Simulation summary

| Crystal | Space group | Case | Functional | Remark | Result |
|---|---|---|---|---|---|
| tetragonal CuAl2 | I4/mcm | random distribution of Cu on the Al sublattice, Al-site fraction 4%, overall site fraction 2.9/100 | PBEsol | - | density of states at the Fermi level 0.36 states/(eV atom) |
| tetragonal Ru2Al3 | I4/mmm | O atoms randomly occupying interstitial sites, N_defects/N_sites = 12.0/100 | PBEsol | a cell changed shape, which a film might not allow | density of states at the Fermi level 0.31 states/(eV atom) |
| tetragonal Mo5Si3 | I4/mcm | random distribution of Si on the Mo sublattice, Mo-site fraction 10%, overall site fraction 6.2/100 | PBEsol | - | density of states at the Fermi level 0.60 states/(eV atom) |
| tetragonal MoSi2 | I4/mmm | self-supporting film (orientation (001), thickness 0.78 nm), 6-atomic-layer slab, Si-terminated on both sides, unrelaxed spacing of 1.29 Å to the subsurface Mo layer, ordered H adlayer of 9.7 atoms/nm² on the top surface | PBEsol on rescaled r2SCAN geometries | - | density of states at the Fermi energy per conductor atom 0.811 states/(eV atom) |
| cubic Co | Fm-3m | self-supporting film (orientation (111), thickness 0.2 nm), 1 monolayer | r2SCAN on rescaled PBEsol geometries | - | density of states at the Fermi level 2.10 states/(eV atom) |
| Rh | Fm-3m | free-standing 1.75 nm thick (110) film, 13 atomic layers | PBEsol on rescaled r2SCAN geometries | functionals differ widely on its moments | density of states at the Fermi level 1.36 states/(eV atom) |
| a-W65C35 | - | quenched from the melt | PBEsol | some light atoms bonded to each other; a learned potential made the glass | density of states at the Fermi level 0.47 states/(eV atom) |
| NiAl | Pm-3m | free-standing 1.73 nm thick (111) film, 21 atomic layers, both faces Al-terminated | r2SCAN | - | density of states at the Fermi level 0.418 states/(eV atom) |
| TiSi2 | Fddd | free-standing 0.41 nm thick (010) film, with a the shortest axis and c the longest, 6 atomic layers, both faces Si-terminated and cut 0.72 Å above the next Ti layer | r2SCAN | partly reconstructed from the ideal cut | density of states at the Fermi level 0.363 states/(eV atom) |
| cubic CoSi | P213 | N atoms randomly occupying interstitial sites, N_defects/N_sites = 3.1/100 | PBEsol | - | density of states at the Fermi level 0.23 states/(eV atom) |
| Ta | Im-3m | randomly placed Si atoms on Ta sites, 6.0 per 100 lattice sites | PBEsol | - | density of states at the Fermi level 1.1 states/(eV atom) |
| orthorhombic RhSi | Pnma | randomly distributed Si vacancies, Si-site fraction 6%, overall site fraction 3.0/100 | r2SCAN on PBEsol geometries | - | density of states at the Fermi level 0.35 states/(eV atom) |
| Ir | Fm-3m | randomly placed P atoms on Ir sites, 12.0 per 100 lattice sites | PBEsol | many defects may have changed form on relaxing; not fully relaxed | density of states at the Fermi level 0.86 states/(eV atom) |
| hexagonal NbSi2 | P6222 | self-supporting film (orientation (0001), thickness 0.44 nm), thickness of 2 atomic planes | PBEsol on rescaled r2SCAN geometries | - | density of states at the Fermi level 0.560 states/(eV atom) |
| hexagonal MoP | P-6m2 | self-supporting film (orientation (0001), thickness 0.48 nm), 3-layer slab, Mo-terminated on both sides | PBEsol on rescaled r2SCAN geometries | - | density of states at the Fermi level 0.816 states/(eV atom) |
| cubic OsSi | Pm-3m | random distribution of Os on the Si sublattice, Si-site fraction 12%, overall site fraction 6.1/100 | r2SCAN on PBEsol geometries | run without spin, though such a defect may be magnetic | density of states at the Fermi level 0.28 states/(eV atom) |